| compound | method | remark | result |
|---|---|---|---|
| a-Si0.6Zr0.4O2/GaN | dielectric-dependent PBE0 | a learned potential made the glass | calculated electronic band gap of the insulating layer 7.75 eV |
| monoclinic InGa3N4(010) [wurtzite (11-20)] covered by hexagonal ZnO(11-20) | r2SCAN+rVV10 with HSE06 band edges | - | E_v(ZnO) - E_v(InGa3N4) -0.922 eV; E_c(ZnO) - E_c(InGa3N4) -0.588 eV |
| film of trigonal CaMg2Sb2(0001) on hexagonal MoSe2(0001) | r2SCAN+rVV10 | - | ideal work of separation (W_sep) 0.430 J/m²; shortest interfacial contact distance 2.83 angstrom; interfacial dipole energy -0.629 eV |
| tetragonal Mg2NF(101) covered by hexagonal SrP(10-10) | r2SCAN+rVV10 with HSE06 band edges | - | E_v(SrP) - E_v(Mg2NF) 1.54 eV; E_c(SrP) - E_c(Mg2NF) -1.00 eV |
| Fm-3m Au(111) on Pa-3 SrN2O6(111) | r2SCAN+rVV10 | this method failed a lab check: work of separation | ideal work of separation (W_sep) 0.290 J/m² |
| film of hexagonal Pr(0001) on cubic LaSb(100) | r2SCAN+rVV10 | - | ideal work of separation (W_sep) 1.60 J/m²; shortest interfacial contact distance 3.32 angstrom; Φ(Pr) − Φ(LaSb) -0.544 eV |
| film of tetragonal Ga2AsP(100) [zincblende (110)] on orthorhombic AlGaN2(100) [wurtzite (11-20)] | r2SCAN+rVV10 | - | ideal work of separation (W_sep) 1.43 J/m²; shortest interfacial contact distance 1.79 angstrom; interfacial dipole energy 0.250 eV |
| R-3m GeSb2Te4(0001) on P-3m1 Ag2BaS2(0001) | r2SCAN+rVV10 | - | ideal work of separation (W_sep) 0.538 J/m²; shortest interfacial contact distance 2.84 angstrom; interfacial dipole energy -0.385 eV |